Task: estimate the r²SCAN+rVV10//rev-vdW-DF2 result for the surface reaction SiHI₂* → SiI₂* + H* on the Si-terminated PtSi(011) surface (axes b < a < c) (remark: not checked against measurements).
Answer: Δ_rE for separately adsorbed species -0.38 eV